DFT results

Q: What does DFT (PBEsol) give for a neutral vacancy on the Pb sublattice (V(Pb)) in LiNbO3-type ZnPbO₃ (40-site supercell, all Δμ = 0 relative to the elemental phases)?
A: The defect formation energy is 7.88 eV.

Task: estimate the DFT (PBEsol) result for a neutral vacancy on the As sublattice (V(As)) (site 1 of 4) in tetragonal Ga₅Al₂As₇ [I4̄m2] (28-site supercell, all Δμ = 0 relative to the elemental phases).
Answer: defect formation energy 2.79 eV

Q: What does MS1 give for neutral Sb on the Sc site (Sb(Sc)) in rhombohedral ScZn₂SbO₆ [R3] (40-site supercell, all Δμ = 0 relative to the elemental phases) (remark: doubtful: it includes the strain energy of another functional's geometry)?
A: The defect formation energy is 7.63 eV.

Q: What does DFT (r2SCAN) give for a neutral vacancy on the S sublattice (V(S)) in trigonal La₃Se₂S [P3̄m1] (24-site supercell, all Δμ = 0 relative to the elemental phases)?
A: The defect formation energy is 5.25 eV.

Q: What does r2SCAN+D3(BJ) give for a neutral vacancy on the S sublattice (V(S)) in rhombohedral CsBiSTe [R3m] (28-site supercell, all Δμ = 0 relative to the elemental phases)?
A: The defect formation energy is 2.74 eV.

Q: What does hybrid DFT (HSE06) give for neutral Te on the Cd site (Te(Cd)) (site 3 of 5) in monoclinic Cd₅STe₄ [Cm] (30-site supercell, all Δμ = 0 relative to the elemental phases) (remark: doubtful: it includes the strain energy of another functional's geometry)?
A: The defect formation energy is 2.66 eV.

Q: What does TPSS give for a neutral Pt vacancy in K2PtTe2 [C2/m] (35-atom cell, from the pure elements) (remark: doubtful: it includes the strain energy of another functional's geometry)?
A: The defect formation energy is 1.60 eV.

Q: What does DFT (r2SCAN) give for a neutral vacancy on the Rb sublattice (V(Rb)) in tetragonal Rb₂CuF₅ [P4/mmm] (32-site supercell, all Δμ = 0 relative to the elemental phases)?
A: The defect formation energy is 6.78 eV.

Task: estimate the DFT (r2SCAN) result for a neutral Mg interstitial in MgSe2 [Pnnm] (24-atom cell, Se-rich).
Answer: defect formation energy 2.43 eV

Q: What does hybrid DFT (HSE06) give for neutral Pt on the Sc site (Pt(Sc)) in rhombohedral Mg₂Sc₂Pt₃ [R3̄m] (49-site supercell, all Δμ = 0 relative to the elemental phases) (remark: doubtful: it includes the strain energy of another functional's geometry)?
A: The defect formation energy is 1.73 eV.

Task: estimate the DFT (PBEsol) result for a neutral Fe-on-C antisite in YScFe2CGe2 [Cm] (28-atom cell, from the pure elements).
Answer: defect formation energy 2.65 eV

Q: What does rVV10 give for neutral Zr on the I site (Zr(I)) in orthorhombic ZrIBr₂ [Amm2] (32-site supercell, all Δμ = 0 relative to the elemental phases)?
A: The defect formation energy is 5.19 eV.

Q: What does rev-vdW-DF2 give for a neutral Se-on-Te antisite (site 5 of 6) in BiSb5Se3Te6 [P3m1] (45-atom cell, from the pure elements)?
A: The defect formation energy is -0.13 eV.

Q: What does SevenNet-0 (machine-learned potential) give for neutral Sr on the Ag site (Sr(Ag)) (site 3 of 3) in tetragonal SrAg₆As₂ [P4/mmm] (36-site supercell, all Δμ = 0 relative to the elemental phases)?
A: The defect formation energy is -0.61 eV.

Q: What does DFT (PBEsol) give for a neutral vacancy on the Zr sublattice (V(Zr)) (site 4 of 4) in monoclinic Zr₇C₂N₅ [C2/m] (42-site supercell, all Δμ = 0 relative to the elemental phases)?
A: The defect formation energy is 8.35 eV.

Q: What does PET-OMAD-S (machine-learned potential) give for a neutral interstitial B atom (Bᵢ) in cubic Ir₇In [Fm3̄m] (32-atom cell, Ir-rich growth conditions)?
A: The defect formation energy is 0.84 eV.